First-principles data

Crystal, Symmetry, Case, Theory, Remark, Result, experiment
rutile SnO2, P42/mnm, "(101) surface, 13.3 Å film", PBEsol, -, theoretical smallest direct gap 0.758 eV, bulk SnO2 (P42/mnm): band gap 3.5 eV (approximate)
Ca2Ni4InSb3, P-4m2, "neutral Ni vacancy (site 1 of 3), 30-atom cell, from the pure elements", LDA, doubtful: it includes the strain energy of another functional's geometry, energy of formation 0.4 eV, -
SrPt2GaAl(1 0 0) slab, "I-4m2, #119", film 10.5 angstroms in thickness, PBEsol, -, E_surf 1.2 J/m^2, -
YFe4Si2, "P42/mnm, #136", -, LDA, -, net spin moment 0.5 μB per atom, -
Ba2Pt2Al(10-10) slab, "R-3m, #166", film 6.3 angstroms in thickness, r²SCAN, -, "near-Fermi-level density of states (DOS, window half-width ≈ 0.2 eV) 0.626 states/eV per atom", -
CuInSn, P4/nmm, -, MACE-MPA-0 (machine-learned potential), -, polycrystalline shear modulus in the Voigt-Reuss-Hill approximation 15.97 GPa; Young's modulus (Voigt–Reuss–Hill average) 43.73 GPa; c11 75.54 GPa; c12 52.02 GPa; c13 41.46 GPa; c33 81.30 GPa, -
In3As2Sb, "P-3m1, #164", -, LDA, -, "near-Fermi-level density of states (DOS, window half-width ≈ 0.4 eV) 0.485 states/eV per atom", -
Mg5Pt3, I4/mcm, -, PET-OMat-S (machine-learned potential), -, K_0 85 GPa, -
Ti3Zn2N, "P4132, #213", -, HISS, -, theoretical band gap E_g 0.0 eV, -
LaZnSbS, R-3m, -, revPBE0+SOC, -, theoretical widest band gap in the vicinity of the Fermi level 0.774 eV; theoretical gap between the highest occupied and lowest unoccupied levels 0.774 eV, -
Na2TiO3, -, "(001)-oriented film, approx. thickness 8 Å, K instead of the outermost Na", r²SCAN, -, theoretical band gap E_g 3.8 eV, -
CaNbO3(11-20) slab, "R3c, #161", film 8.3 angstroms in thickness, r²SCAN+D3(BJ)-ATM, -, theoretical band gap E_g 0.0 eV, -
Mg4WTe3O16, "C2, #5", -, HSE06, -, density ρ 5.813 g cm⁻³; mean nearest-neighbour (NN) spacing 1.896 angstrom; cell parameter a 9.384 angstrom; lattice constant b 11.23 angstrom; c-axis lattice parameter 6.695 angstrom; β angle of the conventional unit cell 131.9 °, -
PbO, "Pnma, #62", "isolated sheet, layer number N = 1", HSE06, -, electron affinity χ 2.0 eV, -
NiNbO4, "I41md, #109", -, r²SCAN, -, directionally averaged hole effective mass (harmonic mean) 3.714 mₑ; polycrystalline shear modulus in the Voigt-Reuss-Hill approximation 89.25 GPa; Young's modulus (Voigt–Reuss–Hill average) 232.1 GPa; c11 364.0 GPa; c12 25.49 GPa; c13 151.8 GPa, -
tetragonal SrCuO2, -, "As substituting for Cu, substitution level 1/8", PET-OMAD-S (machine-learned potential), -, substitutional energy -0.6 eV, -
MoAl4(1 0 0) slab, "I4/m, #87", film 6.5 angstroms in thickness, HSE06, -, "near-Fermi-level density of states (DOS, window half-width ≈ 0.2 eV) 0.392 states/eV per atom", -
SrBiAs, "C2/c, #15", "Ba substituting for Sr, substitution level 1/10", HSE06, doubtful, "near-Fermi-level density of states (DOS, window half-width ≈ 0.4 eV) 0.267 states/eV per atom", -
FePtMn3Ni3, "Pm, #6", -, PBEsol, -, average volume per atom 12 Å³/atom, -
FeCoPt(11-20) slab, "P-6m2, #187", film 8.2 angstroms in thickness, r²SCAN, -, mean nearest-neighbour (NN) spacing 2.449 angstrom; extent of the slab's atomic coordinates along the surface normal 6.250 angstrom; shortest interatomic contact 2.355 angstrom, -
CeCoC2(0 1 0) slab, "Cc, #9", film 10.4 angstroms in thickness, PBEsol, -, E_surf 1.6 J/m^2, -
CaVCrB6, "Imm2, #44", -, HSE06, -, average volume per atom 9 Å³/atom, -
In5GaAs2Sb4(1 0 0) slab, "C2, #5", film 20.1 angstroms in thickness, HISS, -, theoretical smallest direct gap 0.776 eV, -
Sr2PdO3(0 0 1) slab, "Immm, #71", film 12.7 angstroms in thickness, HSE06@PBE, -, electron affinity χ 2.1 eV, -